DFT results

At the rev-vdW-DF2 level, an ordered monolayer of the carboxylic acid C7H6O2 (R-COOH → RCOO* + H*, R = phenyl, H* on a surface anion) on clean Cu2O(111) surface (remark: this kind of calculation missed its lab check; a non-stoichiometric surface may be more stable; at one density or more, not every molecule is bonded to the surface; at one density or more, protons moved, so the layer isn't quite the equation's product; at one density or more, includes a rearrangement of the surface) shows a most favorable packing density by energy per molecule (3.23 or 4.84) of 3.23 molecules/nm².
At the r²SCAN+rVV10 on rev-vdW-DF2 geometries level, an ordered monolayer of the thiol C10H5F17S (R-SH → RS* + H*, R = 1H,1H,2H,2H-perfluorodecyl, H* on a surface anion) on bare (-111) surface of the monoclinic polymorph of ZrO2 (remark: this kind of calculation missed its lab check; at one density or more, protons moved, so the layer isn't quite the equation's product) shows a most favorable packing density by energy per molecule (2.25 or 3.38) of 2.25 molecules/nm².
At the rev-vdW-DF2 level, an ordered monolayer of the thiol C8H18S (R-SH → RS* + ½ H2, R = octyl) on clean Cu(111) (remark: this kind of calculation missed its lab check; without the metal adatoms that real thiolates bind) shows a packing density with the lowest energy per molecule among 3.64, 4.55 and 5.21 of 3.64 molecules/nm².
At the optB88-vdW on rev-vdW-DF2 geometries level, an ordered monolayer of the silanetriol C11H24O3Si (O-H* + R-Si(OH)3 → O-Si(OH)2R* + H2O, R = undec-10-enyl) on α-quartz SiO2(0001) with 9.7 geminal silanols per nm² (remark: this kind of calculation missed its lab check; the silanes aren't cross-linked; at one density or more, includes a rearrangement of the surface) shows a most favorable packing density by energy per molecule (3.25 or 4.87) of 4.87 molecules/nm².
According to r²SCAN+rVV10 on rev-vdW-DF2 geometries, an ordered monolayer of the phosphonic acid C6H6F9O3P (R-PO(OH)2 → RPO3H* + H*, R = 1H,1H,2H,2H-perfluorohexyl, H* on a surface anion) on bare α-Al2O3(0001) (remark: this kind of calculation missed its lab check; at one density or more, protons moved, so the layer isn't quite the equation's product; at one density or more, includes a rearrangement of the surface) has a packing density with the lowest energy per molecule among 2.04, 2.56 and 3.41 of 2.56 molecules/nm².
According to BEEF-vdW on rev-vdW-DF2 geometries, an ordered monolayer of the phosphonic acid C4H11O3P (R-PO(OH)2 → RPO3H* + ½ H2, R = butyl) on clean Mo(110) (remark: this kind of calculation missed its lab check) has a packing density with the lowest energy per molecule among 3.58, 4.09 and 4.77 of 3.58 molecules/nm².
At the r²SCAN+rVV10 on rev-vdW-DF2 geometries level, an ordered monolayer of the sulfonic acid C18H38O3S (R-SO3H → RSO3* + ½ H2, R = octadecyl) on clean Co(0001) (remark: this kind of calculation missed its lab check) shows a packing density with the lowest energy per molecule among 3.17, 3.81 and 4.76 of 4.76 molecules/nm².
At the r²SCAN+rVV10 on rev-vdW-DF2 geometries level, an ordered monolayer of the silanetriol C12H28O3Si (O-H* + R-Si(OH)3 → O-Si(OH)2R* + H2O, R = dodecyl) on β-Si3N4(0001) with 6.0 OH and 6.0 NH per nm² (remark: this kind of calculation missed its lab check; the silanes aren't cross-linked) shows a most favorable packing density by energy per molecule (2 or 4) of 2.00 molecules/nm².
At the rev-vdW-DF2 level, an ordered monolayer of the phosphonic acid C11H23O3P (R-PO(OH)2 → RPO3H* + H*, R = undec-10-enyl, H* on a surface anion) on bare monoclinic HfO2(-111) (remark: this kind of calculation missed its lab check; at one density or more, a proton has passed between the heads, so the equation gives their average form; at one density or more, protons moved, so the layer isn't quite the equation's product) shows a most favorable packing density by energy per molecule (2.29 or 4.58) of 2.29 molecules/nm².
At the optB88-vdW on rev-vdW-DF2 geometries level, an ordered monolayer of the thiol C10H5F17S (R-SH → RS* + ½ H2, R = 1H,1H,2H,2H-perfluorodecyl) on clean Ru(0001) (remark: this kind of calculation missed its lab check) shows a packing density with the lowest energy per molecule among 2.27, 2.65 and 3.17 of 2.65 molecules/nm².
According to optB88-vdW on rev-vdW-DF2 geometries, an ordered monolayer of the carboxylic acid C5H10O2 (R-COOH → RCOO* + ½ H2, R = butyl) on clean Ta(110) (remark: this kind of calculation missed its lab check; at one density or more, a carboxylate has bent over, and binds through its carbon too) has a packing density with the lowest energy per molecule among 3.72, 4.35 and 5.21 of 4.35 molecules/nm².
At the r²SCAN+rVV10 on rev-vdW-DF2 geometries level, an ordered monolayer of the alcohol C12H26O (R-OH → RO* + ½ H2, R = dodecyl) on clean W(110) (remark: this kind of calculation missed its lab check) shows a packing density with the lowest energy per molecule among 3.54, 4.04 and 4.72 of 3.54 molecules/nm².
According to r²SCAN+rVV10 on rev-vdW-DF2 geometries, an ordered monolayer of the thiol C2H6S (R-SH → RS* + ½ H2, R = ethyl) on bare Au(111) (remark: this kind of calculation missed its lab check; without the metal adatoms that real thiolates bind; without the herringbone reconstruction) has a packing density with the lowest energy per molecule among 3.92, 4.58 and 5.49 of 4.58 molecules/nm².
According to r²SCAN+rVV10 on rev-vdW-DF2 geometries, an ordered monolayer of the carboxylic acid C13H26O2 (R-COOH → RCOO* + ½ H2, R = dodecyl) on clean TiN(100) surface (remark: this kind of calculation missed its lab check) has a packing density with the lowest energy per molecule among 3.2, 3.74 and 4.48 of 4.48 molecules/nm².
At the optB88-vdW on rev-vdW-DF2 geometries level, an ordered monolayer of the phosphonic acid C4H11O3P (R-PO(OH)2 → RPO3H* + H*, R = butyl, H* on a surface anion) on bare (001) surface of the monoclinic polymorph of WO3 (remark: this kind of calculation missed its lab check; at one density or more, protons moved, so the layer isn't quite the equation's product) shows a most favorable packing density by energy per molecule (1.84 or 3.69) of 1.84 molecules/nm².
According to r²SCAN+rVV10 on rev-vdW-DF2 geometries, an ordered monolayer of the thiol C8H18S (R-SH → RS* + H*, R = octyl, H* on a surface anion) on clean AlN(10-10) surface (remark: this kind of calculation missed its lab check) has a packing density with the lowest energy per molecule among 2.59, 3.24 and 4.32 of 3.24 molecules/nm².
According to optB88-vdW on rev-vdW-DF2 geometries, an ordered monolayer of the carboxylic acid C5H10O2 (R-COOH → RCOO* + H*, R = butyl, H* on a surface anion) on clean anatase TiO2(101) surface (remark: this kind of calculation missed its lab check; at one density or more, protons moved, so the layer isn't quite the equation's product) has a packing density with the lowest energy per molecule among 2.58, 3.45 and 5.17 of 2.58 molecules/nm².
At the rev-vdW-DF2 level, an ordered monolayer of the thiol C4H10S (R-SH → RS* + ½ H2, R = butyl) on clean Ir(111) (remark: this kind of calculation missed its lab check) shows a packing density with the lowest energy per molecule among 3.93, 4.49 and 5.24 of 3.93 molecules/nm².